Within HSE, a neutral Mg vacancy (next to 12 Mg) in Mg14YSn in P-6m2 (32-atom cell, from the pure elements) (remark: doubtful: it includes the strain energy of another functional's geometry) is found to have a formation energy E$_{f}$ of 1.14 eV. The (100) surface of ZrIrCu in Cmcm (8.4 Å film) was studied in LDA, where its theoretical electronic band gap equals 0.00 eV.